orthorhombic bismuth tantalate by r²SCAN => ΔE_f -2.43 eV/atom
Ba5Pa3O12 (P-62m) by r²SCAN => ΔE_f -3.50 eV/atom
Zn2GaO2N (Cmc21) by r²SCAN => ΔE_f -1.29 eV/atom
rhombohedral TbAg3Te3 (R-3) by r2SCAN+rVV10 => ΔE_f -0.65 eV/atom
monoclinic Sc2V3Si4 (P2_1/c) by r²SCAN => ΔE_f -0.78 eV/atom
orthorhombic Mn5Co6As (Cmmm) by r²SCAN => ΔE_f -0.17 eV/atom
CuAu-I-type Ga2SbAs by r2SCAN+rVV10 => ΔE_f -0.29 eV/atom
orthorhombic Ba2Sn (Pnma) by vdW-DF3-opt2 => ΔE_f -0.68 eV/atom
hexagonal FeTa3S6 (P6_322) by r²SCAN => ΔE_f -1.16 eV/atom
monoclinic Bi4As3Se (Pm) by r2SCAN+rVV10 => ΔE_f -0.07 eV/atom
hexagonal Mg2Ge3O8 (P6_3mc) by r²SCAN => ΔE_f -2.17 eV/atom
Na2AuAs (Cmcm) by r²SCAN => ΔE_f -0.59 eV/atom
TiTaC2 (P4/mmm) by r²SCAN => ΔE_f -0.90 eV/atom
rhombohedral Ca2Au6Si3 (R-3c) by r²SCAN => ΔE_f -0.46 eV/atom
Ag2GaAlS4 (I-4) by r²SCAN => ΔE_f -0.77 eV/atom
orthorhombic Na2ZnS2 (Ibam) by r²SCAN => ΔE_f -1.17 eV/atom
rhombohedral tricalcium aluminate (R-3) by HSE06 => ΔE_f -3.04 eV/atom [lab value: Ca3Al2O6 (Pa-3): formation enthalpy = -861 kcal/mol (298 K)]
Sr4BiO7 (P21) by r²SCAN => ΔE_f -2.34 eV/atom
orthorhombic Pt5Ga3 (Cmmm) by r²SCAN => ΔE_f -0.59 eV/atom
rhombohedral K2Mn3Br8 (R-3m) by r2SCAN+U+rVV10 => ΔE_f -1.47 eV/atom
TaBr4Cl (P-1) by r²SCAN => ΔE_f -1.18 eV/atom
rocksalt lead(II) selenide (Fm-3m) by rev-vdW-DF2 => ΔE_f -0.56 eV/atom [lab value: formation enthalpy = -100 kJ/mol, or -0.5182 eV/atom (cubic, 298 K)]
Fe9ZnGe2 (I4/mmm) by r²SCAN => ΔE_f -0.01 eV/atom
orthorhombic Tb3Co2Ge7 (Cmmm) by r²SCAN => ΔE_f -0.59 eV/atom